Calculated properties

amorphous Al2O3 with 7.2×10¹⁴ OH/cm², reaction O-H* + SiH2Cl2 → O-SiH2Cl* + HCl, at a gas pressure of 10 Pa, in a 1.11 nm² simulation cell by transition-state theory on rev-vdW-DF2//r2SCAN+rVV10 (remark: this method missed its lab check on sticking probabilities; a lower path may exist; an adduct forms first, over the path's highest saddle; one patch of a glass that a learned potential made; other bonds change too; the saddle covers only part of the step; the slab has a lower form) → base-10 logarithm of the reactive sticking coefficient, 250 °C -2.7
clean c-TaN(100), distorted, reaction [C2H3O2]* + Ta(NMe2)5 → NMe2* + [C2H3O2]Ta(NMe2)4* (Ta(NMe2)5 = pentakis(dimethylamido)tantalum) at a full inhibitor layer of acetic acid (bound by AcOH → C2H3O2* + ½ H2; 5.2 per nm²), at a gas pressure of 10 Pa, in a 1.54 nm² simulation cell by transition-state theory on r2SCAN+rVV10 (remark: not checked against measurements; a structure isn't fully relaxed; from a constrained structure, not a true saddle; the ideal slab's distortion is peculiar to this cell; with estimated vibrations) → base-10 logarithm of the reactive sticking coefficient, 250 °C -43.2
clean Mo(110), reaction [C8H17O3P]H* + MoCl5 → [C8H17O3P]MoCl4* + HCl at a full inhibitor layer of octylphosphonic acid (bound by OctPO3H2 → PC8H18O3* + ½ H2; 5.9 per nm²), less one molecule per cell,, at a gas pressure of 10 Pa, in a 1.54 nm² simulation cell by transition-state theory on optB88-vdW//r2SCAN+rVV10 (remark: not checked against measurements; a higher saddle may lie on the way; each molecule is taken to wait as the bound ion; from a constrained structure, not a true saddle; the reference layer relaxed to a lower form; with estimated vibrations) → base-10 logarithm of the reactive sticking coefficient, 400 °C -6.5
clean C54-TiSi2(001), reaction MoO2Cl2 → MoO2Cl* + Cl* at a full inhibitor layer of bis(dimethylamino)dimethylsilane (bound by SiMe2(NMe2)2 → SiC4H12N* + C2H6N*; 1.3 per nm²), less one molecule per cell,, at a gas pressure of 10 Pa, in a 1.57 nm² simulation cell by transition-state theory on r2SCAN+rVV10 (remark: not checked against measurements; an upper limit; the slab has a lower form; with estimated vibrations) → base-10 logarithm of the reactive sticking coefficient, 400 °C 0.0
bare WC(0001), ending in W, reaction MoO2Cl2 → MoO2Cl* + Cl*, 0.88 nm² cell, gas at 10 Pa by transition-state theory on r2SCAN+rVV10 (remark: this method missed its lab check on sticking probabilities; a lower, reacted state exists; an upper limit; no saddle was found) → base-10 logarithm of the reactive sticking coefficient, 250 °C 0.0
clean TiN (100) facet, reaction [C6H6N]* + NiCp2 → C5H5* + [C6H6N]Ni(C5H5) (NiCp2 = bis(cyclopentadienyl)nickel) at a full inhibitor layer of aniline (bound by aniline → C6H6N* + ½ H2; 4.5 per nm²), at a gas pressure of 10 Pa, in a 1.78 nm² simulation cell by transition-state theory on r2SCAN+rVV10 (remark: not checked against measurements; a structure isn't fully relaxed; from a constrained structure, not a true saddle; with estimated vibrations) → base-10 logarithm of the reactive sticking coefficient, 250 °C -41.6
disordered RuO2 layer on Ru(0001), with 3.8 OH per nm² (a model of ruthenium's native oxide), reaction HfCl4 → HfCl3* + Cl* at a full inhibitor layer of pyridine (bound by pyridine → pyridine*; 1.9 per nm²), 1.57 nm² cell, gas at 10 Pa by transition-state theory on optB88-vdW//r2SCAN+rVV10 (remark: not checked against measurements; an upper limit; its electronic state is in doubt; one patch of a glass that a learned potential made; the reference layer relaxed to a lower form; with estimated vibrations) → base-10 logarithm of the reactive sticking coefficient, 250 °C 0.0
OH/H-terminated Si(100)-(2×1) (one of each per dimer, all OH on the same side of the dimer row), reaction Si-H* + MoCl5 → Si-Cl* + MoHCl4 at a full inhibitor layer of (dimethylamino)trimethylsilane (bound by SiMe3(NMe2) + H* → SiC3H9* + C2H7N; 3.4 per nm²), at a gas pressure of 10 Pa, in a 1.18 nm² simulation cell by transition-state theory on HSE06-D3(BJ)//r2SCAN+rVV10 (remark: not checked against measurements; from a constrained structure, not a true saddle; with estimated vibrations) → base-10 logarithm of the reactive sticking coefficient, 400 °C -26.3